DFT results

| Compound | Space group | System | Functional | Result |
|---|---|---|---|---|
| ScNiGe | Pnma | (101) surface | RPBE | E_ads(dissociated CH4, adjacent fragments, RPBE) -0.29 eV |
| MgLa2Te4 | Fd-3m, no. 227 | - | r²SCAN | ΔHf -1.57 eV per atom |
| SnCuCsF6 | I-4m2, no. 119 | - | HSE | computed band gap 2.85 eV |
| Pt/Ni/Ru(0001) at 200 °C | - | - | RPBE | lowest ΔE for place exchange with the second layer 0.44 eV |
| BiYO3 (001) surface | P4/nmm, no. 129 | - | r2SCAN+D4 | surface energy 0.18 J/m^2 |
| CaP3O8F | P21 | - | r²SCAN | total magnetic moment per atom 0.00 μB/atom |
| MgIrSn | F-43m | (111) surface | learned potential, on a structure that it relaxed and DFT didn't | adsorption energy of atomic hydrogen with the structure optimized and evaluated by a machine-learning potential -0.58 eV; ΔE_ads of OH (ML potential for both geometry optimisation and energy) -0.58 eV; MLP-predicted Ead of H minus that of OH on the MLP-relaxed structure 0.00 eV |
| Li3TcO5 | Pc | - | r2SCAN+rVV10 | total magnetic moment per atom 0.00 μB/atom |
| sodium indate (NaInO2) | R-3m, no. 166 | - | r²SCAN | theoretical density 5.70 g cm⁻³; formation energy with respect to competing phases -171 meV/atom; atomization energy per atom 4.17 eV per atom |
| AgGaTeS | Pmm2 | - | HSE | computed band gap 0.22 eV |
| H in a dilute Al–Y alloy (2000 ppm Y) at 150 °C | - | - | PBE with harmonic solubility and trapping | base-10 logarithm of the apparent Sieverts coefficient in mol/(m³ Pa^½) -7.96 |
| lutetium oxychloride (LuOCl) | P4/nmm, no. 129 | - | r2SCAN+D4 | theoretical density 7.87 g cm⁻³; formation energy with respect to competing phases 60 meV/atom |